{"compound": "native tungsten oxide, modeled as amorphous WO3 with 4.1 OH groups per nm², relative to amorphous SiO2 with 4.1 OH groups per nm²", "system": "initial uptake of (1-ethyl-1,4-cyclohexadiene)(ethylbenzene)ruthenium with no inhibitor, precursor at 10 Pa", "method": "transition-state theory on HSE06-D3(BJ)//r2SCAN+rVV10 (no better than guessing on published processes)", "remark": "r2SCAN+rVV10 missed its lab check on sticking probabilities; first steps on ideal surfaces, not a film's selectivity; one patch of a glass that a learned potential made; the limits are for a further step that takes 1 s or no time; the reference surface relaxed to a lower form; the slab has a lower form; this approach missed its lab check on selectivity; uptake on SiO2 is rough; uptake on oxidised W is rough", "lower bound on log10 of the oxidized W:SiO2 uptake-rate ratio at 150 °C": -3.5, "lower bound on log10 of the oxidized W:SiO2 uptake-rate ratio at 250 °C": -6.2, "lower bound on log10 of the oxidized W:SiO2 uptake-rate ratio at 350 °C": -6.2, "upper limit of log10 of the uptake rate on oxidised W over that on SiO2 at 150 °C": 4.9, "upper limit of log10 of the uptake rate on oxidised W over that on SiO2 at 250 °C": 7.1, "upper limit of log10 of the uptake rate on oxidised W over that on SiO2 at 350 °C": 7.3}